Calculated properties

BaSr2Pd (space group Cmcm, No. 63), (001)-oriented surface, 10.4 Å film; HSE06 (remark: doubtful: it includes the strain energy of another functional's geometry); E_surf: 0.33 J/m2
CuPtSb (space group F-43m, No. 216), (110)-oriented surface, 12.9 Å film; MGGAC; work function: 4.94 eV
HgHI (space group P1, No. 1), isolated sheet, 2 layers; HSE06+D3; calculated lowest direct bandgap: 2.560 eV; directionally averaged hole effective mass (harmonic mean): 3.408 m0
MgSc2Ni (space group P4/mmm, No. 123), Zn_{Mg} defect, 1 in 8; HSE06; energy of substitution: -0.24 eV
MgCd4Se2Te3 (space group R3m, No. 160), (11-20)-oriented surface, 8.9 Å film; HSE06; average nearest-neighbor distance ⟨dNN⟩: 2.688 Å; vertical distance between the film's topmost and bottommost nuclei: 7.540 Å; minimum nearest-neighbour distance: 2.593 Å
L12 Pt3Al, Sn_{Pt} defect, 1 in 24; r2SCAN; energy of substitution: -0.29 eV
Au3Ag7 (space group C2/m, No. 12); r2SCAN; formation enthalpy: -0.07 eV/atom
RhPt4 (space group R-3m, No. 166); LDA; calculated energy band gap: 0.00 eV
BaAg2InSn (space group Imm2, No. 44), (100)-oriented surface, 9.4 Å film; r2SCAN; average nearest-neighbor distance ⟨dNN⟩: 2.894 Å; vertical distance between the film's topmost and bottommost nuclei: 6.973 Å; minimum nearest-neighbour distance: 2.661 Å
Cs2UO4 (space group I4/mmm, No. 139), (100)-oriented surface, 4.4 Å film; HSE06; electron affinity χ: 0.86 eV
Zr5Ru4Cu (space group P4/mmm, No. 123), (101)-oriented surface, 12.6 Å film; LDA; mean density of states in a window of roughly ±0.2 eV centred on EF: 0.665 states/eV per atom
Nb4GeSe8 (space group C2/m, No. 12), isolated sheet, 2 layers; HSE06; calculated energy band gap: 0.00 eV